Relaxed structures from a DFT study of these cases:
- Sn on Ga's site with added H near the interface of amorphous Al2O3 on β-Ga2O3(-201)
- Sn on Ga's site near the interface of amorphous Al2O3 on β-Ga2O3(-201)

They can include metastable forms and reference structures, such as a clean host or a free molecule. Learned potentials proposed many of the starting structures, and made any amorphous part.

A periodic cell (Al48Ga59HO162Sn), relaxed in r2SCAN:
271
Lattice="10.5862 0 0 0.3246 10.5813 0 0 0 25.3893" pbc="T T T"
Al 0.456 9.922 0.028
Ga 5.96 8.68 0.112
Ga 3.674 6.647 0.192
Ga 9.878 2.256 0.343
Ga 7.832 0.136 0.445
Ga 1.693 4.226 0.439
O 3.383 4.849 0.796
O 5.447 6.933 0.762
O 7.599 9.062 1.021
O 0.988 2.661 1.082
O 6.209 4.004 1.138
O 0.401 5.507 1.054
O 8.393 6.128 1.144
O 4.753 9.941 1.093
O 9.591 0.462 1.18
O 3.877 1.903 1.231
O 6.64 1.423 1.251
O 2.61 7.683 1.26
O 10.491 8.479 1.295
O 1.848 10.417 1.302
O 8.83 3.371 1.424
Ga 6.465 5.878 1.995
Ga 4.347 3.756 2.07
Ga 2.085 1.593 2.222
Ga 1.049 7.173 2.225
Ga 8.7 8.011 2.168
Ga 3.215 9.261 2.154
Ga 5.072 0.784 2.407
Ga 7.279 2.893 2.468
Ga 9.395 4.936 2.465
Ga 10.856 10.102 2.624
O 2.778 3.205 3.143
O 4.953 5.3 3.099
O 7.133 7.348 3.13
O 9.912 6.704 3.24
O 3.329 0.376 3.283
O 5.519 2.519 3.315
O 7.679 4.632 3.34
O 2.092 6.02 3.401
O 4.305 8.176 3.389
O 1.508 8.819 3.386
O 9.27 9.432 3.435
O 0.642 1.067 3.474
O 6.473 10.244 3.48
O 8.338 1.752 3.579
O 10.542 3.924 3.555
Ga 3.804 6.485 3.933
Ga 6.004 8.524 3.989
Ga 7.809 0.088 4.135
Ga 10.021 2.259 4.123
Ga 1.68 4.351 4.053
Ga 3.237 0.519 5.14
Ga 9.798 6.871 5.113
Ga 5.423 2.641 5.174
Ga 7.601 4.759 5.19
Ga 1.428 8.943 5.229
O 4.945 0.95 5.687
O 7.122 3.07 5.727
O 9.307 5.196 5.706
O 0.896 7.266 5.713
O 3.115 9.425 5.717
O 3.712 6.601 5.834
O 2.105 1.725 5.921
O 4.271 3.844 5.898
O 1.535 4.485 5.913
O 6.453 5.962 5.907
O 8.651 8.048 5.916
O 5.909 8.705 5.867
O 10.839 10.159 5.949
O 7.734 0.248 5.973
O 9.91 2.384 5.972
Ga 0.552 1.137 6.944
Ga 2.732 3.253 6.939
Ga 4.906 5.377 6.908
Ga 1.951 6.227 6.935
Ga 7.104 7.479 6.927
Ga 4.153 8.349 6.909
Ga 6.308 10.475 6.947
Ga 8.161 2.022 6.993
Ga 10.337 4.139 6.966
Ga 9.279 9.581 6.952
O 3.175 5.016 7.941
O 5.343 7.124 7.934
O 2.578 7.784 7.908
O 4.767 9.893 7.936
O 9.378 0.768 7.977
O 6.609 1.431 7.974
O 0.972 2.897 7.961
O 8.787 3.563 7.995
O 0.397 5.654 7.976
O 7.514 9.215 7.96
O 1.602 0.075 8.159
O 3.786 2.188 8.153
O 5.962 4.313 8.164
O 8.136 6.415 8.189
O 10.317 8.514 8.176
Ga 3.296 0.508 8.724
Ga 5.466 2.638 8.741
Ga 1.43 8.974 8.703
Ga 7.636 4.752 8.793
Ga 9.83 6.843 8.766
Ga 9.294 0.896 9.834
Ga 0.873 3.031 9.82
Ga 3.09 5.134 9.815
Ga 5.279 7.255 9.798
Ga 7.432 9.347 9.822
O 2.575 3.46 10.348
O 0.396 1.352 10.393
O 4.786 5.584 10.361
O 6.96 7.672 10.416
O 9.122 9.794 10.379
O 1.907 6.333 10.518
O 4.116 8.493 10.49
O 3.194 0.663 10.578
O 8.163 2.102 10.621
O 5.4 2.747 10.594
O 10.291 4.209 10.612
O 9.739 6.973 10.636
O 1.328 9.12 10.55
O 6.282 10.569 10.555
O 7.565 4.881 10.663
Ga 2.572 7.889 11.475
Ga 1.444 0.293 11.616
Ga 6.59 1.506 11.583
Ga 3.621 2.422 11.609
Ga 0.373 5.738 11.595
Ga 10.16 8.751 11.625
Ga 4.719 9.997 11.568
Ga 8.773 3.633 11.67
Ga 5.792 4.53 11.651
Ga 7.992 6.618 11.717
O 0.849 7.505 12.537
O 4.806 1.115 12.631
O 2.078 1.842 12.627
O 4.235 3.952 12.56
O 2.942 9.622 12.594
O 10.791 10.271 12.616
O 7.025 3.255 12.671
O 6.418 6.057 12.703
O 3.608 6.914 12.742
O 8.639 8.169 12.679
O 7.638 0.438 12.807
O 1.363 4.71 12.823
O 9.214 5.406 12.784
O 5.796 8.945 12.786
O 9.835 2.567 12.909
Ga 9.328 0.873 13.4
Ga 0.943 3.041 13.415
Ga 5.258 7.316 13.403
Ga 7.469 9.36 13.41
H 1.16 7.687 13.463
Sn 3.113 5.224 13.809
Al 4.72 1.036 14.403
Al 6.963 3.269 14.444
Al 2.693 9.632 14.385
Al 9.205 5.46 14.609
O 6.311 1.664 14.877
O 1.96 8.137 14.882
O 4.405 10.017 14.889
O 1.376 0.334 15.046
O 8.572 3.815 14.994
O 9.033 0.971 15.233
O 5.786 4.405 15.196
O 3.722 2.214 15.292
O 1.121 3.124 15.324
O 0.238 5.838 15.339
O 8.006 6.609 15.328
O 5.335 7.319 15.285
O 7.248 9.455 15.269
Al 2.066 1.691 15.849
Al 0.615 7.52 15.759
O 9.901 8.736 15.756
Al 6.417 5.994 15.906
Al 4.45 3.631 16.137
Al 7.156 0.67 16.165
Al 5.425 9.037 16.174
Al 9.321 2.692 16.312
Al 8.26 8.225 16.406
Al 10.271 10.425 16.446
Al 1.198 4.56 16.589
O 3.091 4.593 16.705
O 5.52 0.182 16.977
O 7.682 2.315 16.982
O 10.087 4.11 17.119
O 10.429 1.509 17.189
O 6.616 8.122 17.348
O 6.785 5.211 17.446
O 1.18 7.247 17.435
O 3.852 9.194 17.353
O 8.567 10.32 17.353
O 2.546 1.291 17.547
O 1.035 9.824 17.538
O 9.037 7.129 17.726
O 4.984 3.361 17.818
Al 2.263 8.616 17.843
Al 4.024 0.298 17.904
Al 6.861 3.349 18.213
Al 0.966 0.831 18.371
O 1.55 4.344 18.444
Al 8.091 5.781 18.451
Al 3.389 4.213 18.557
Al 10.476 7.372 18.726
Al 10.308 4.08 18.886
Al 7.696 0.485 18.956
O 8.408 4.134 19.034
Al 6.588 8.215 19.132
O 6.561 1.838 19.239
O 4.056 5.557 19.603
O 10.367 5.824 19.627
O 2.288 8.145 19.579
O 4.272 0.465 19.654
O 4.926 8.331 19.742
O 7.389 6.734 19.761
O 7.501 9.55 19.774
O 0.304 2.707 19.877
O 3.387 2.977 19.945
O 10.297 8.623 19.916
O 1.129 0.229 19.971
O 9.065 0.63 19.982
Al 3.638 7.17 20.133
Al 5.071 2.122 20.247
Al 1.834 3.077 20.744
Al 4.37 9.724 20.788
O 5.769 3.712 20.945
Al 1.217 9.191 20.865
Al 9.012 9.579 20.929
Al 10.451 1.266 20.971
Al 4.943 5.255 21.295
Al 0.201 5.829 21.342
Al 7.904 6.446 21.437
O 1.531 4.653 21.639
O 4.026 6.835 21.804
O 2.878 9.455 21.786
O 5.327 1.465 21.947
O 9.155 5.215 21.915
O 0.894 7.333 21.949
O 8.629 7.979 21.92
O 1.522 1.862 21.958
O 10.573 10.21 21.957
O 6.32 6.198 22.096
O 5.488 9.306 22.088
O 9.43 2.175 22.28
O 8.101 10.496 22.364
Al 6.101 0.067 22.737
Al 5.549 3.116 22.746
O 4.199 4.36 22.711
Al 5.437 7.624 22.827
Al 8.835 3.703 22.928
Al 2.564 4.736 23.123
Al 9.212 0.628 23.263
O 7.136 3.672 23.489
Al 3.084 9.411 23.568
Al 1.706 1.719 23.67
Al 0.969 7.369 23.696
Al 8.601 8.279 23.675
O 6.892 7.948 23.975
O 3.018 0.529 24.107
O 2.012 3.405 24.147
O 2.16 6.118 24.177
O 9.86 7.024 24.212
O 4.234 8.137 24.183
O 1.506 8.941 24.252
O 0.214 1.016 24.364
O 5.224 2.4 24.396
O 9.719 4.112 24.426
O 9.399 9.703 24.418
O 6.15 10.483 24.489
O 8.233 1.649 24.685
Al 4.455 0.953 25.142
Al 6.774 2.849 25.135
Al 9.586 5.646 25.283

A periodic cell (Al48Ga59HO162Sn, charge +1, net moment 1 μB), relaxed in r2SCAN:
271
Lattice="10.5862 0 0 0.3246 10.5813 0 0 0 25.3893" pbc="T T T"
Al 0.457 9.918 0.034
Ga 5.972 8.678 0.141
Ga 3.683 6.652 0.214
Ga 7.826 0.139 0.44
Ga 9.881 2.243 0.36
Ga 1.695 4.227 0.454
O 3.385 4.852 0.804
O 5.455 6.934 0.777
O 7.609 9.067 1.038
O 0.99 2.658 1.083
O 0.407 5.511 1.06
O 8.4 6.132 1.145
O 4.763 9.95 1.102
O 9.59 0.461 1.183
O 3.884 1.908 1.24
O 6.209 4.014 1.155
O 6.653 1.433 1.261
O 2.613 7.692 1.265
O 10.495 8.482 1.294
O 1.851 10.422 1.303
O 8.816 3.379 1.401
Ga 6.468 5.877 2.011
Ga 4.35 3.76 2.079
Ga 2.089 1.595 2.229
Ga 1.051 7.179 2.229
Ga 8.705 8.013 2.178
Ga 3.217 9.268 2.162
Ga 5.074 0.791 2.422
Ga 7.279 2.896 2.481
Ga 9.394 4.942 2.462
Ga 10.857 10.107 2.627
O 2.774 3.211 3.146
O 4.952 5.303 3.114
O 7.136 7.349 3.142
O 9.912 6.709 3.242
O 3.328 0.379 3.289
O 5.519 2.522 3.325
O 7.682 4.635 3.344
O 2.089 6.027 3.407
O 4.304 8.181 3.396
O 1.508 8.825 3.388
O 9.275 9.435 3.444
O 0.643 1.071 3.479
O 10.538 3.927 3.55
O 6.473 10.248 3.491
O 8.342 1.759 3.584
Ga 3.801 6.491 3.939
Ga 6.004 8.526 3.994
Ga 7.811 0.093 4.136
Ga 10.024 2.264 4.128
Ga 1.675 4.357 4.053
Ga 3.227 0.521 5.144
Ga 9.786 6.879 5.112
Ga 5.415 2.646 5.181
Ga 7.594 4.766 5.192
Ga 1.416 8.949 5.227
O 4.931 0.957 5.698
O 7.112 3.08 5.737
O 9.297 5.205 5.711
O 0.881 7.275 5.72
O 3.1 9.431 5.728
O 3.699 6.605 5.841
O 2.095 1.729 5.925
O 4.261 3.846 5.907
O 1.524 4.491 5.915
O 6.442 5.964 5.913
O 8.636 8.054 5.915
O 5.894 8.707 5.873
O 7.72 0.257 5.974
O 9.903 2.394 5.976
O 10.828 10.165 5.952
Ga 0.54 1.143 6.94
Ga 2.721 3.256 6.937
Ga 4.893 5.381 6.908
Ga 1.938 6.232 6.931
Ga 7.088 7.486 6.926
Ga 4.139 8.351 6.912
Ga 9.262 9.588 6.945
Ga 6.294 10.48 6.947
Ga 8.148 2.028 6.995
Ga 10.327 4.146 6.965
O 3.159 5.018 7.946
O 5.323 7.121 7.942
O 2.563 7.784 7.919
O 4.755 9.896 7.941
O 9.363 0.774 7.973
O 6.595 1.438 7.984
O 0.964 2.905 7.966
O 8.779 3.568 8.004
O 0.387 5.658 7.983
O 7.495 9.221 7.96
O 1.585 0.089 8.164
O 3.764 2.2 8.175
O 5.936 4.322 8.184
O 8.116 6.424 8.192
O 10.293 8.525 8.175
Ga 3.284 0.511 8.721
Ga 5.45 2.643 8.749
Ga 1.408 8.986 8.678
Ga 7.62 4.759 8.78
Ga 9.814 6.85 8.754
Ga 9.265 0.902 9.822
Ga 0.861 3.031 9.816
Ga 3.07 5.128 9.805
Ga 5.251 7.251 9.801
Ga 7.399 9.354 9.815
O 0.364 1.36 10.396
O 2.549 3.47 10.394
O 4.75 5.587 10.403
O 6.928 7.68 10.421
O 9.086 9.806 10.383
O 1.895 6.315 10.549
O 4.091 8.507 10.476
O 1.295 9.128 10.532
O 3.168 0.666 10.58
O 8.128 2.104 10.612
O 5.363 2.76 10.615
O 10.299 4.209 10.641
O 9.717 6.977 10.626
O 6.25 10.575 10.556
O 7.546 4.884 10.656
Ga 2.533 7.918 11.434
Ga 1.411 0.288 11.6
Ga 6.56 1.506 11.581
Ga 3.594 2.392 11.615
Ga 8.745 3.636 11.644
Ga 0.346 5.749 11.606
Ga 10.126 8.752 11.608
Ga 4.695 9.996 11.571
Ga 5.779 4.521 11.657
Ga 7.971 6.622 11.696
O 0.82 7.506 12.524
O 4.776 1.109 12.649
O 2.045 1.821 12.639
O 4.218 3.913 12.63
O 2.904 9.637 12.595
O 10.763 10.268 12.607
O 7 3.255 12.671
O 6.405 6.052 12.706
O 3.6 7.013 12.724
O 8.618 8.166 12.671
O 7.596 0.447 12.816
O 9.198 5.411 12.77
O 5.777 8.957 12.795
O 9.788 2.573 12.88
O 1.342 4.725 12.911
Ga 9.293 0.877 13.359
Ga 0.897 3.015 13.385
Ga 5.267 7.324 13.413
Ga 7.455 9.357 13.403
H 1.136 7.683 13.451
Sn 3.116 5.288 13.682
Al 4.679 1.016 14.424
Al 6.944 3.264 14.441
Al 2.665 9.583 14.383
Al 9.161 5.469 14.586
O 6.27 1.675 14.909
O 1.965 8.062 14.851
O 4.362 9.996 14.907
O 8.55 3.821 15.006
O 1.259 0.207 15.126
O 9.049 0.967 15.204
O 5.742 4.406 15.156
O 3.606 2.155 15.285
O 0.932 3.003 15.284
O 0.197 5.809 15.308
O 7.992 6.614 15.335
O 5.325 7.319 15.297
O 7.24 9.457 15.261
O 2.932 4.748 15.738
Al 0.615 7.478 15.749
O 9.927 8.712 15.716
Al 1.941 1.621 15.902
Al 6.406 5.985 15.874
Al 4.319 3.651 15.991
Al 7.187 0.649 16.138
Al 9.411 2.665 16.249
Al 5.429 9.023 16.184
Al 10.423 10.395 16.308
Al 1.189 4.549 16.413
Al 8.287 8.291 16.443
O 5.532 0.168 16.982
O 7.759 2.288 16.992
O 10.526 1.461 17.137
O 10.16 4.067 17.153
O 8.592 10.274 17.309
O 6.767 5.185 17.419
O 1.208 7.203 17.41
O 6.636 8.12 17.369
O 3.884 9.146 17.376
O 2.556 1.206 17.559
O 1.048 9.748 17.56
O 4.836 3.491 17.68
O 9.071 7.118 17.73
Al 2.297 8.554 17.847
Al 4.042 0.259 17.924
O 1.966 4.301 18.026
Al 6.881 3.372 18.137
Al 0.984 0.746 18.37
Al 8.039 5.833 18.417
Al 3.542 4.159 18.737
Al 10.528 7.345 18.72
Al 7.723 0.515 18.891
Al 10.197 4.065 18.9
O 8.382 4.187 19.022
Al 6.596 8.256 19.149
O 6.527 1.888 19.163
O 10.554 5.747 19.58
O 2.294 8.096 19.588
O 4.311 0.457 19.676
O 4.13 5.557 19.68
O 7.404 6.765 19.763
O 4.939 8.336 19.775
O 7.516 9.602 19.759
O 9.092 0.682 19.928
O 0.394 2.792 19.853
O 10.303 8.594 19.918
O 1.141 0.227 19.989
O 3.438 2.944 20.044
Al 3.664 7.171 20.192
Al 5.131 2.088 20.308
Al 1.875 3.053 20.827
Al 4.392 9.729 20.821
Al 1.22 9.171 20.879
Al 9.021 9.604 20.918
Al 10.469 1.277 20.963
O 5.803 3.703 20.979
Al 0.267 5.808 21.33
Al 5.004 5.261 21.362
Al 7.941 6.471 21.438
O 1.602 4.647 21.663
O 2.893 9.442 21.794
O 9.198 5.223 21.865
O 4.063 6.833 21.857
O 0.918 7.327 21.945
O 8.636 8.009 21.925
O 10.57 10.218 21.935
O 5.361 1.456 21.984
O 1.515 1.831 21.987
O 6.369 6.213 22.118
O 5.513 9.309 22.113
O 9.449 2.193 22.259
O 8.12 10.533 22.342
Al 6.134 0.06 22.77
Al 5.585 3.113 22.786
O 4.249 4.365 22.759
Al 8.86 3.72 22.925
Al 5.468 7.632 22.865
Al 2.613 4.743 23.166
Al 9.225 0.643 23.263
O 7.167 3.689 23.506
Al 3.099 9.411 23.585
Al 1.722 1.713 23.705
Al 0.985 7.369 23.7
Al 8.62 8.277 23.687
O 6.914 7.955 23.998
O 3.045 0.53 24.116
O 2.039 3.402 24.159
O 2.18 6.129 24.189
O 9.875 7.025 24.207
O 4.256 8.152 24.207
O 1.512 8.946 24.248
O 0.22 1.013 24.367
O 5.261 2.397 24.421
O 9.748 4.135 24.409
O 9.405 9.711 24.412
O 6.191 10.485 24.517
O 8.251 1.654 24.681
Al 4.481 0.955 25.163
Al 6.809 2.864 25.163
Al 9.596 5.652 25.286

A periodic cell (Al48Ga59HO162Sn), relaxed in r2SCAN:
271
Lattice="10.5862 0 0 0.3246 10.5813 0 0 0 25.3893" pbc="T T T"
Al 0.47 9.957 0.011
Ga 5.956 8.691 0.11
Ga 3.669 6.652 0.19
Ga 9.885 2.282 0.312
Ga 7.842 0.146 0.433
Ga 1.691 4.235 0.406
O 3.371 4.857 0.821
O 5.437 6.943 0.776
O 7.593 9.082 1.033
O 0.976 2.691 1.094
O 0.393 5.515 1.063
O 4.745 9.944 1.098
O 9.602 0.481 1.171
O 3.868 1.908 1.223
O 6.197 4.014 1.153
O 8.379 6.13 1.152
O 6.644 1.428 1.262
O 2.606 7.682 1.274
O 10.482 8.491 1.305
O 1.848 10.429 1.302
O 8.814 3.379 1.415
Ga 6.449 5.882 2
Ga 4.334 3.759 2.072
Ga 3.206 9.268 2.148
Ga 2.072 1.602 2.207
Ga 1.033 7.175 2.22
Ga 8.688 8.019 2.166
Ga 5.061 0.786 2.39
Ga 7.265 2.896 2.467
Ga 9.379 4.939 2.464
Ga 10.841 10.106 2.612
O 4.938 5.304 3.122
O 7.118 7.356 3.144
O 2.768 3.2 3.165
O 9.889 6.71 3.245
O 3.312 0.382 3.281
O 5.498 2.522 3.318
O 7.661 4.637 3.345
O 2.063 6.029 3.421
O 4.278 8.187 3.41
O 1.487 8.826 3.392
O 9.255 9.442 3.444
O 0.63 1.068 3.481
O 6.444 10.256 3.499
O 8.317 1.764 3.592
O 10.515 3.932 3.572
Ga 3.777 6.491 3.932
Ga 5.982 8.532 3.988
Ga 7.787 0.097 4.13
Ga 10.006 2.259 4.121
Ga 1.659 4.351 4.051
Ga 3.185 0.527 5.128
Ga 9.749 6.884 5.107
Ga 5.369 2.652 5.168
Ga 7.551 4.773 5.185
Ga 1.377 8.954 5.225
O 4.882 0.968 5.707
O 7.063 3.089 5.739
O 9.252 5.216 5.721
O 0.839 7.284 5.735
O 3.057 9.442 5.741
O 3.656 6.609 5.847
O 2.058 1.721 5.946
O 4.214 3.845 5.92
O 1.487 4.491 5.92
O 6.399 5.967 5.922
O 8.604 8.057 5.928
O 5.856 8.715 5.876
O 7.682 0.26 5.973
O 9.865 2.391 5.975
O 10.79 10.168 5.961
Ga 4.842 5.386 6.914
Ga 1.897 6.233 6.934
Ga 7.044 7.494 6.926
Ga 4.093 8.355 6.912
Ga 6.249 10.484 6.941
Ga 0.5 1.137 6.954
Ga 8.104 2.028 6.981
Ga 2.675 3.256 6.951
Ga 10.286 4.144 6.955
Ga 9.227 9.593 6.955
O 5.273 7.132 7.945
O 2.526 7.779 7.943
O 9.314 0.78 7.979
O 6.549 1.439 7.982
O 0.912 2.901 7.97
O 8.732 3.57 7.996
O 3.1 5.025 7.97
O 0.345 5.657 7.99
O 7.455 9.232 7.961
O 4.715 9.891 7.963
O 1.535 0.075 8.198
O 3.711 2.2 8.196
O 5.881 4.322 8.176
O 8.07 6.432 8.191
O 10.261 8.536 8.199
Ga 3.237 0.508 8.733
Ga 5.404 2.643 8.749
Ga 9.768 6.855 8.743
Ga 1.379 8.968 8.737
Ga 7.565 4.762 8.756
Ga 9.191 0.919 9.826
Ga 0.783 3.041 9.817
Ga 2.983 5.157 9.838
Ga 5.158 7.273 9.802
Ga 7.336 9.379 9.813
O 0.297 1.363 10.394
O 2.464 3.489 10.401
O 4.674 5.605 10.393
O 6.849 7.703 10.393
O 9.023 9.822 10.394
O 5.853 0.004 10.568
O 3.111 0.654 10.599
O 8.033 2.117 10.598
O 5.3 2.768 10.611
O 10.221 4.234 10.62
O 7.452 4.893 10.624
O 1.82 6.34 10.638
O 9.657 6.999 10.617
O 3.998 8.466 10.573
O 1.249 9.106 10.598
Ga 1.348 0.289 11.606
Ga 6.48 1.529 11.603
Ga 3.53 2.415 11.611
Ga 8.648 3.66 11.618
Ga 0.254 5.773 11.61
Ga 7.872 6.647 11.646
Ga 2.455 7.883 11.621
Ga 10.078 8.752 11.607
Ga 4.641 9.994 11.587
Ga 5.698 4.537 11.652
O 1.978 1.835 12.617
O 4.133 3.956 12.577
O 2.863 9.625 12.64
O 10.698 10.287 12.618
O 4.726 1.16 12.671
O 6.93 3.296 12.711
O 9.052 5.42 12.695
O 6.329 6.067 12.683
O 0.687 7.581 12.726
O 8.538 8.172 12.653
O 7.504 0.457 12.821
O 9.685 2.58 12.807
O 5.705 8.936 12.794
O 3.49 6.891 12.888
O 1.185 4.765 12.982
Ga 9.204 0.9 13.339
Ga 0.786 2.994 13.366
Ga 5.188 7.305 13.425
Ga 7.381 9.358 13.411
Sn 3.085 5.133 13.894
H 0.55 5.512 14.214
Al 2.773 9.702 14.411
Al 4.668 1.158 14.459
Al 6.935 3.36 14.505
Al 8.941 5.558 14.487
Al 0.479 7.788 14.508
O 10.616 6.076 14.871
O 4.43 10.115 14.891
O 6.258 1.776 14.986
O 8.565 3.912 15.03
O 1.288 0.222 15.124
O 9.046 0.987 15.172
O 0.723 2.883 15.199
O 2.096 8.22 15.152
O 3.57 2.275 15.348
O 5.738 4.5 15.253
O 7.929 6.733 15.301
O 5.268 7.367 15.292
O 7.224 9.501 15.253
O 9.917 8.802 15.387
Al 1.841 1.685 15.962
Al 6.399 6.148 16.036
Al 7.262 0.711 16.142
Al 5.495 9.066 16.149
Al 9.64 2.769 16.214
Al 4.446 3.629 16.2
Al 10.434 10.385 16.193
Al 8.386 8.329 16.429
O 3.136 4.542 16.946
O 5.572 0.146 17.018
O 7.941 2.317 16.998
Al 2.263 8.331 16.976
O 0.058 1.378 17.11
O 3.87 9.078 17.231
O 8.661 10.219 17.249
O 10.497 4.163 17.263
O 6.656 8.054 17.316
Al 1.498 5.038 17.409
O 6.945 5.253 17.439
O 1.404 6.81 17.395
O 2.556 1.091 17.544
O 0.972 9.48 17.454
O 9.236 7.242 17.682
O 5.147 3.373 17.813
Al 4.043 0.158 17.925
Al 7.008 3.356 18.178
Al 1.018 0.461 18.312
Al 8.258 5.907 18.433
Al 3.701 4.156 18.741
Al 10.798 7.484 18.718
Al 7.779 0.45 18.894
Al 10.204 4.056 19.028
O 8.446 4.191 19.013
O 1.879 4.403 19.028
Al 6.572 8.211 19.121
O 6.675 1.835 19.204
O 4.302 5.578 19.63
O 10.382 5.845 19.584
O 2.063 7.855 19.64
O 4.363 0.413 19.65
O 7.45 6.772 19.741
O 4.872 8.324 19.695
O 7.513 9.553 19.723
O 9.132 0.603 19.938
O 0.279 2.713 19.89
O 1.169 0.119 19.958
O 3.579 2.897 20.024
O 10.268 8.61 19.951
Al 3.587 7.131 20.118
Al 5.215 2.067 20.272
Al 1.889 3.201 20.582
Al 4.385 9.697 20.787
Al 10.536 1.253 20.943
Al 1.22 9.08 20.879
Al 9.038 9.578 20.914
O 5.885 3.705 20.986
Al 5.049 5.27 21.318
Al 0.256 5.866 21.315
Al 7.96 6.473 21.418
O 1.564 4.696 21.67
O 4.063 6.833 21.802
O 2.899 9.41 21.773
O 1.578 1.929 21.857
O 9.201 5.224 21.886
O 8.642 8.001 21.939
O 5.404 1.455 21.971
O 0.869 7.362 22.008
O 10.611 10.229 21.963
O 6.386 6.229 22.101
O 5.525 9.293 22.07
O 9.457 2.182 22.266
O 8.13 10.499 22.347
Al 6.137 0.045 22.742
O 4.262 4.38 22.721
Al 5.599 3.122 22.751
Al 5.455 7.626 22.824
Al 8.87 3.713 22.911
Al 2.613 4.742 23.112
Al 9.245 0.634 23.23
O 7.178 3.697 23.515
Al 1.725 1.742 23.572
Al 3.09 9.409 23.555
Al 0.972 7.365 23.742
Al 8.614 8.287 23.685
O 6.902 7.965 23.992
O 3.028 0.539 24.063
O 2.05 3.403 24.133
O 2.183 6.114 24.201
O 9.858 7.029 24.245
O 4.249 8.149 24.186
O 0.245 1.04 24.34
O 1.523 8.944 24.273
O 5.248 2.418 24.403
O 9.747 4.111 24.43
O 9.414 9.719 24.418
O 6.154 10.491 24.493
O 8.243 1.656 24.684
Al 4.451 0.978 25.113
Al 6.798 2.866 25.141
Al 9.575 5.642 25.291
